DFT results

Q: What does GGA-PBEsol give for Ag$_{2}$H$_{6}$As$_{2}$IBr (space group Pm, No. 6)?
A: The electron effective mass m* is 0.32 m₀.

Task: estimate the HISS result for MnAlSn (space group I4mm, No. 107).
Answer: electron effective mass m* 0.96 m₀